Computed values

Crystal; Symmetry; Case; Functional; Remark; E_form [eV]
Ta3Ir5; Cmmm; neutral Ir vacancy (site 3 of 3), 32-atom simulation cell, Ir-rich chemical potentials; PET-MAD-S 1.6 (machine-learned potential); -; 2.97
TlGaO2; Ima2; neutral Tl vacancy, 32-atom supercell, referenced to the pure elements; PET-OMat-S+D3(BJ) (machine-learned potential); -; 1.38
In4GaAl2As7; R3m; neutral As vacancy (site 2 of 7), 42-atom cell, from the pure elements; DFT-HSE06; doubtful: it includes the strain energy of another functional's geometry; 3.41
BaMg6Ga4; P-6m2; neutral Ga vacancy (9-fold site), 33-atom supercell, referenced to the pure elements; r2SCAN+SOC; -; 1.66
RbCuF3; P4/mbm; neutral interstitial Rb, 30-atom supercell, referenced to the pure elements; DFT-r2SCAN; -; 1.46
TaNbMoRh; F-43m; neutral Mo-on-Ta antisite, 32-atom supercell, referenced to the pure elements; DFT-PBEsol; -; 0.91
CaAg2Cu9; C2/m; neutral Ag-on-Cu antisite (site 1 of 3), 36-atom cell, from the pure elements; DFT-r2SCAN; -; 0.42
ZnGaBi; F-43m; neutral Zn-on-Bi antisite, 24-atom supercell, referenced to the pure elements; r2SCAN+SOC; doubtful: it includes the strain energy of another functional's geometry; 0.08
Sc3GaO; P63/mmc; neutral Sc vacancy, 30-atom supercell, referenced to the pure elements; r2SCAN+rVV10; -; 1.21
Pd4Zn2GaSn; P4/mmm; neutral Ga-on-Zn antisite (14-fold site), 32-atom supercell, referenced to the pure elements; DFT-HSE06; doubtful: it includes the strain energy of another functional's geometry; 0.15
Sr3GeO5; P-43m; neutral interstitial O, 36-atom supercell, referenced to the pure elements; r2SCAN+D3(BJ)-ATM; -; -0.24
Y5S6; C2/m; neutral Y vacancy (site 3 of 3), 33-atom simulation cell, S-rich chemical potentials; r2SCAN+SOC; doubtful: it includes the strain energy of another functional's geometry; -3.11
Y2RhCoC; P4/mmm; neutral Co vacancy, 30-atom supercell, referenced to the pure elements; r2SCAN+rVV10; -; 2.89
ZnTiN2; I-42d; neutral Ti-on-Zn antisite, 40-atom supercell, referenced to the pure elements; DFT (LDA); doubtful: it includes the strain energy of another functional's geometry; -1.79
In8PAs3Sb4; Pm; neutral As vacancy (site 3 of 3), 32-atom supercell, referenced to the pure elements; DFT (LDA); doubtful: it includes the strain energy of another functional's geometry; 2.47
CdSnS2; P4/mmm; neutral H interstitial, 32-atom cell, from the pure elements; PET-OMat-S (machine-learned potential); doubtful: it includes the strain energy of another functional's geometry; 1.27